{"compound": "AlN", "space_group": "P63mc", "system": "wurtzite structure, in compression along [2-1-10], other stresses relaxed", "method": "r²SCAN", "remark": "past the first instability in r2SCAN", "length of the most stretched Al–N bond at 16% compressive strain [Å]": 1.855, "length of the most stretched Al–N bond at 18% compressive strain [Å]": 1.849, "length of the most stretched Al–N bond at 20% compressive strain [Å]": 1.844, "length of the most stretched Al–N bond at 22% compressive strain [Å]": 1.837, "length of the most stretched Al–N bond at 24% compressive strain [Å]": 1.832, "length of the most stretched Al–N bond at 26% compressive strain [Å]": 1.824}